First-principles data

o-HfO2 (Pca21, #29), Mg replacing Hf next to Mg replacing Hf | HSE06 (remark: the host may rearrange around Mg_Hf–Mg_Hf(0)) | net spin moment (charge 0): 0 μB
corundum (Al2O3), Ca replacing Al next to Ga replacing Al | HSE06 (remark: another spin is within 0.1 eV) | net spin moment (charge +2): 3 μB
4H-SiC (P63mc, #186), Be replacing Si next to Sc replacing Si | HSE06 (remark: Be_Si–Sc_Si(+1) can rearrange into a lower defect; Be_Si–Sc_Si can rearrange into a lower defect) | net spin moment (charge +1): 0 μB
diamond cubic Si, substitutional Au atom next to a substitutional P atom | HSE06 | net spin moment (charge +1): 1 μB | net spin moment (charge -1): 1 μB
wurtzite GaN, missing Ga atom next to F at an interstitial site | HSE06 (remark: v_Ga–F_i(-4) may not be converged; v_Ga–F_i can rearrange into a lower defect) | net spin moment (charge -4): 0 μB
α-quartz SiO2 (P3221, #154), Mg replacing Si | HSE06 (remark: the host may rearrange around Mg_Si(0)) | net spin moment (charge 0): 0 μB